With r2SCAN with the gap of HSE06, with independent particles, we obtain for orthorhombic TiSnO$_{4}$ (Cmmm) a largest principal refractive index in the long-wavelength limit of 2.27 and an oscillator energy in the single-oscillator model of refractive index dispersion of 7.6 eV.
With r2SCAN+rVV10 with the gap of HSE06, with independent particles, we obtain for Sn3WO6 (C2/c) a largest principal refractive index in the long-wavelength limit of 2.41 and an oscillator energy in the single-oscillator model of refractive index dispersion of 5.6 eV.